DFT results

formula  space group  case  theory  electron affinity [eV]
SSeSn2(100) surface  Pmn2_1, no. 31  4.1 Å slab  DFT-LDA  4.34
BGaO2S(010) surface  Ima2, no. 46  18.0 Å slab  DFT (PBE)  5.00